Simulation summary

According to r2SCAN+rVV10, the reaction B(CH3)3(g) → B(CH3)2* + CH3* (dissociative adsorption; the two halves go to the two atoms of one dimer) at whichever two nearby dimer atoms give the lowest path (bare Si and bare Si) on (001)-oriented silicon with a clean 2×1 surface (simulation cell of area 2.36 nm²) has a TS bond length of the new B-Si bond of 2.19 Å, a TS bond length of the new C-Si bond of 2.30 Å and a TS bond length of the scissile B-C bond of 1.68 Å.